DFT results

TaNb2Ge2 [P4/mbm], (100) surface, 10.2 Å film by WC (remark: doubtful: it includes the strain energy of another functional's geometry) -> γ<sub>surf</sub> 2.33 J/m^2
Au<sub>2</sub>SnBi<sub>2</sub> [P2<sub>1</sub>/m] by TM -> computed band gap 0.00 eV